First-principles data

Task: estimate the transition-state theory on ωB97M-V//r2SCAN+rVV10 result for the ligand transfer F* + AlCl(CH3)2 → Cl* + AlF(CH3)2, which hands Cl to a top Al atom (originally bonded to 6 F) on sixfold-coordinated site on the α-AlF3 (01-12) surface (surface unit cell of 1.92 nm²) (remark: r2SCAN+rVV10 missed its lab check on barriers; a higher saddle may lie on the way; a lower path may exist; the products lie above the transition state).
Answer: log10(k/s⁻¹) from the adsorbed state at 150 °C -2.3, log10(k/s⁻¹) from the adsorbed state at 250 °C 0.5 and log10(k/s⁻¹) from the adsorbed state at 350 °C 2.4

Q: What does transition-state theory on rev-vdW-DF2//r2SCAN+rVV10 give for the reaction BH3 → BH2* + H* (dissociative adsorption) on Ru(0001) clean surface (surface cell area 1.01 nm²) (remark: r2SCAN+rVV10 missed its lab check on barriers)?
A: The log10(k/s⁻¹) from the adsorbed state at 100 °C is 10.0, the log10(k/s⁻¹) from the adsorbed state at 200 °C is 10.8, the log10(k/s⁻¹) from the adsorbed state at 300 °C is 11.3 and the log10(k/s⁻¹) from the adsorbed state at 400 °C is 11.6.